Computed values

NaCsTe (space group F4̄3m)
functional: r²SCAN
volume: 49 Å³ per atom

Zn₄SSe₂Te (space group R3m)
functional: r²SCAN
density: 5.155 g/cm³
mean distance to the nearest neighbour: 2.433 Å
lattice constant a: 4.040 Å
lattice constant c: 39.59 Å
mean distance from the Zn site to its 4 nearest neighbours: 2.477 Å

GeHf₂SiSb₂ (space group P4̄m2)
functional: r²SCAN
resistivity times mean free path, ρλ (along c): 48.59 10⁻¹⁶ Ω m²

GaAl₂B₂N₅ (space group Imm2)
functional: PET-OMAD-S (machine-learned potential)
remark: without LO-TO splitting
highest zone-center phonon: 982 cm⁻¹

BaCaAg₂P₂ (space group P3̄m1)
functional: PBEsol
volume: 22 Å³ per atom

NaAuF6 (space group R-3)
functional: r²SCAN
hole mass (harmonic mean over directions): 3.792 m_e

SrCaHgGe (space group I4̄m2)
functional: WC
calculated band gap: 0.0 eV

Zr₄Sc₂C₃ (space group C2/m)
functional: PET-OMat-S (machine-learned potential)
transverse speed of sound in a polycrystal: 3.004 km/s
elastic Debye temperature: 385.8 K